Compound & Symmetry & Case & Method & Remark & Integrated spin magnetization in the atom's Voronoi volume [electrons] \\
\hline
HfO2 & Pca21 & C on O's site next to interstitial H, charge 0, spin 1/2, on the O site with 3 Hf at a mean 2.10 Å, about C1 symmetry, nucleus: Hf with 6 O at 2.04 to 2.22 Å, 1 C at 2.29 Å and 1 H at 2.47 Å, 2.29 Å from the atom with the most spin & DD-PBE0 on HSE06 geometries & this charge is never the stable one; the electron may be partly the host's own & 0.068 \\